Simulation summary

compound	symmetry	system	theory	remark	result	experimental value
Cl substituting for Si at the tetragonal MoSi2(110)/Ta-terminated WC-type TaN(0001) coincidence interface	-	one solute atom per 0.71 nm², matched at 4:9 surface cells, rotated by 0.1°, TaN strained by 2.8% and 2.5%	DFT (r2SCAN)	not checked against measurements; an idealized interface, with no sites tried inside the TaN; the host has moments that may be an artifact; the conductor would break within itself first	substitutional-solute segregation energy to the MoSi2 fracture surface from bulk MoSi2 (negative for favorable segregation) -5.07 eV	-
amorphous Si4O5N2 network	-	one Kr atom, at one cell's bottleneck, in a ring of 7 Si, 3 N and 4 O atoms, centred 2.1 Å from the nearest atom of the undisturbed glass, closest contact Kr to O 2.56 Å	transition-state theory on r²SCAN+rVV10	not checked against measurements; a learned potential made the glass; uncertain by an order of magnitude or more; a real film may be far more permeable	decimal logarithm of the permeability P (mol m⁻¹ s⁻¹ Pa⁻¹) of that simulation cell in the dilute-gas limit at 25 °C -74.0; decimal logarithm of the permeability P (mol m⁻¹ s⁻¹ Pa⁻¹) of that simulation cell in the dilute-gas limit at 200 °C -52.1; decimal logarithm of the permeability P (mol m⁻¹ s⁻¹ Pa⁻¹) of that simulation cell in the dilute-gas limit at 400 °C -40.9; decimal logarithm of the permeability P (mol m⁻¹ s⁻¹ Pa⁻¹) of that simulation cell in the dilute-gas limit at 900 °C -29.6	-
polar orthorhombic (Pca21) HfO2 with Al on 12.5% of the cation sites and compensating vacancies on 3.12% of the O sites, with the dopants filling adjacent cation planes in turn, normal to the polar phase's b axis	-	stress-free, Hf28Al4O62 cell, uniform polarization reversal with oxygen crossing the cation planes, through Pbcm	DFT (r2SCAN)	the same calculation in r2SCAN+rVV10 missed its lab check; includes an atom's hop to another site; real films switch at far lower fields	intrinsic switching field from the maximum slope of the energy path, forward 19.0 MV/cm; ideal coercive field from the steepest point of the switching energy profile, backward 28.3 MV/cm	-
solid Ti(C5H5)(NMe2)2Cl	-	molecular crystal, space group P21/c, 4 formula units per primitive cell	rev-vdW-DF2	-	average titanium–chlorine bond length 2.348 Å; average titanium–nitrogen bond length 1.909 Å; average titanium–carbon bond length 2.383 Å; shortest intermolecular chlorine–hydrogen contact distance 2.60 Å; shortest intermolecular d(H···H) 2.13 Å; shortest intermolecular carbon–hydrogen contact distance 2.71 Å	-
aniline adsorbed on TiN(111), with a full layer of O in the places of the next N, and H on one O in three	-	coverage 1.08 per nm², intact	r²SCAN+rVV10	an idealized termination	net charge of the adsorbed species by Bader partitioning 0.10 e; work function change upon adsorption -0.62 eV	-
gaseous RuOF2	-	name: difluorooxoruthenium	ωB97M-V//ωB97X-D3(BJ)	-	Ru 4d character of the orbital vacated on vertical ionization 76 %; F 2p character of the orbital vacated on vertical ionization 10 %; Ru 5s character of the orbital vacated on vertical ionization 9 %; root-mean-square orbital radius r_rms of the electron removed by vertical ionization 1.2 Å	-
isolated neutral Li–Al diatomic system	-	lowest electronic state found, relative to the separate atoms	scalar-relativistic MP2	not checked against measurements	interaction potential at an internuclear distance of 2 Å 0.248 eV; interaction potential at an internuclear distance of 2.2 Å -0.350 eV	-
PF* → F* + P* on Si-terminated CoSi2(111)	-	-	rev-vdW-DF2	-	r(F···P) of the scissile bond in the transition structure 1.86 Å; rigid-slab imaginary frequency at the first-order saddle point, given as a positive number 166 cm^-1; net adsorbate charge at the transition state from Bader analysis -0.68 e; ZPVE correction to the forward barrier height -0.03 eV	-
VN	P-6m2	Co migration by the vacancy mechanism, on V's site, paired with a vacancy of V	DFT (r2SCAN)	-	Q_Bader(Co), lowest-energy state 0.88 e; magnetic moment of the cobalt atom in the minimum-energy configuration 1.87 μ_B; relaxation volume Ω_rel of the lowest-energy state -2.2 Å^3; minimum Co-N distance in the ground state 2.10 Å; minimum Co-V distance in the ground state 2.60 Å	-
gaseous Hf(NH2)2(NMe2)	-	name: diamido(dimethylamido)hafnium	ωB97X-D3(BJ)	-	q_Hirshfeld(Hf) 0.55 e; Hirshfeld partial charge of each amido group -0.20 e; Hirshfeld charge on the NMe2 ligand -0.15 e; Hirshfeld ρs(Hf) 0.93; Hirshfeld spin population per amido ligand 0.02; Hirshfeld spin density on the NMe2 ligand 0.03	-
the aqueous equilibrium [Cu(H2O)4]⁺ + C5H7NO4²⁻ ⇌ [Cu(C5H7NO4)(H2O)]⁻ + 3 H2O	-	ligand, in any protonation state: L-glutamate	r²SCAN-D4/SMD//B3LYP-D4 with 12 explicit outer waters	the same calculation in ωB97M-V/SMD missed its lab check; the method's mean absolute error on like measurements is 1.9 log units	log K for binding at 25 °C 9.8	-
w-AlN	-	antisite Al on the N sublattice, charge +1, spin 3/2, about C3v symmetry, nucleus: Al with 4 N at 1.88 to 2.12 Å and 4 Al at 2.39 to 2.61 Å, 2.39 Å from the atom with the most spin	hybrid DFT (HSE06)	-	quadrupole coupling constant CQ(²⁷Al) 9.13 MHz; ηQ 0.00; Voronoi atomic spin population ρ 0.135 electrons; s-projected spin magnetization within the atom's PAW sphere 0.003 electrons; Np↑ − Np↓ in the atom's PAW sphere 0.034 electrons; atomic d spin population ρd (PAW sphere) 0.024 electrons	-
(11-26) Co surface	P6_3/mmc, no. 194	unreconstructed, vicinal to (0001)	DFT (PBEsol)	not checked against measurements	work function Φ 4.4 eV	Co (hcp, P63/mmc): work function = 5 eV
amorphous Al3O3N network	-	reaction Al-O + H2O → Al-OH + H-O of one molecule with one Al-O bond, at one 1.74 Å bond picked for a low transition state, with the attacked Al bonded to 3 O and 1 N, and the leaving O to 3 Al at angles of 117° and 126° to the bond	rev-vdW-DF2 on r²SCAN+rVV10 geometries	the same calculation in r2SCAN+rVV10 missed its lab check on reaction energies; a learned potential made the glass; other bonds change too; the search is unsure in glasses with a metal; the attacked bond doesn't fully break	reaction energy ΔE referenced to the isolated molecule and the bare glass, negative if favorable 0.30 eV	-
a free-standing (100) film of 8 cation layers cut from tetragonal (P42/nmc) HfO2	-	indexed on a 3.6 × 3.6 × 5.2 Å cell, with 1 × (O replaced by 2 Cl) on each face per 37 Å² cell	r²SCAN+rVV10	not checked against measurements	parent-crystal ΔE vs. bulk monoclinic (P21/c) 127.8 meV per cation	-
the aqueous equilibrium [Ga(C2H6O7P2)(OH)(H2O)3] ⇌ [Ga(C2H5O7P2)(OH)(H2O)2]⁻ + H2O + H⁺	-	ligand, in any protonation state: 1-hydroxyethane-1,1-diphosphonate	PBE0-D3(BJ)/SMD//B3LYP-D4 with no outer waters and a literature proton hydration energy	the same calculation in ωB97M-V/SMD missed its lab check; the method's mean absolute error on like measurements is 4.1 log units	acid dissociation exponent at 25 °C 2.1	-